Simulation summary

1. an isolated pair of neutral Fe and Cu atoms, lowest electronic state found, head-on collision, by centre-of-mass energy: scalar-relativistic r2SCAN (remark: not checked against measurements) distance of closest approach (at 1 eV) 1.700 Å, distance of closest approach (at 3 eV) 1.595 Å, distance of closest approach (at 10 eV) 1.406 Å, distance of closest approach (at 30 eV) 1.191 Å, distance of closest approach (at 100 eV) 0.945 Å, distance of closest approach (at 300 eV) 0.727 Å
2. single gas-phase pair of neutral Ni and Nb atoms, head-on impact, CM-frame energies, lowest electronic state obtained: scalar-relativistic Hartree-Fock (remark: not checked against measurements) distance of closest approach (at 3000 eV) 0.4217 Å
3. an isolated pair of neutral Hf and Ta atoms, lowest electronic state found, head-on collision, by centre-of-mass energy: scalar-relativistic ωB97M-V (remark: not checked against measurements; lacks spin-orbit coupling, which matters here) distance of closest approach (at 1 eV) 1.877 Å, distance of closest approach (at 3 eV) 1.788 Å, distance of closest approach (at 10 eV) 1.627 Å, distance of closest approach (at 30 eV) 1.430 Å, distance of closest approach (at 100 eV) 1.189 Å
4. single gas-phase pair of neutral O and Ne atoms, head-on impact, CM-frame energies, lowest electronic state obtained: scalar-relativistic CCSD(T) (remark: not checked against measurements) distance of closest approach (at 1000 eV) 0.2803 Å, distance of closest approach (at 3000 eV) 0.1554 Å
5. single gas-phase pair of neutral K and Pt atoms, head-on impact, CM-frame energies, lowest electronic state obtained: scalar-relativistic r2SCAN (remark: not checked against measurements) distance of closest approach (at 300 eV) 0.850 Å, distance of closest approach (at 1000 eV) 0.621 Å, distance of closest approach (at 3000 eV) 0.4389 Å
6. single gas-phase pair of neutral Sc and Sn atoms, head-on impact, CM-frame energies, lowest electronic state obtained: scalar-relativistic MP2 (remark: not checked against measurements) distance of closest approach (at 1000 eV) 0.605 Å, distance of closest approach (at 3000 eV) 0.4156 Å
7. an isolated pair of neutral Se and Kr atoms, lowest electronic state found, head-on collision, by centre-of-mass energy: scalar-relativistic MP2 (remark: not checked against measurements) distance of closest approach (at 1 eV) 2.502 Å, distance of closest approach (at 3 eV) 1.984 Å, distance of closest approach (at 10 eV) 1.677 Å, distance of closest approach (at 30 eV) 1.411 Å, distance of closest approach (at 100 eV) 1.112 Å, distance of closest approach (at 300 eV) 0.846 Å
8. single gas-phase pair of neutral K and In atoms, head-on impact, CM-frame energies, lowest electronic state obtained: scalar-relativistic CCSD(T) (remark: not checked against measurements) distance of closest approach (at 1 eV) 2.444 Å, distance of closest approach (at 3 eV) 2.134 Å, distance of closest approach (at 10 eV) 1.763 Å, distance of closest approach (at 30 eV) 1.438 Å, distance of closest approach (at 100 eV) 1.103 Å, distance of closest approach (at 300 eV) 0.832 Å